## Cd4Ge3Pt4Si in Pm
OFR2 results
remark: doubtful: it includes the strain energy of another functional's geometry
energy of mixing from CdPtSi and CdPtGe in the Pnma structure: -1.511 meV/atom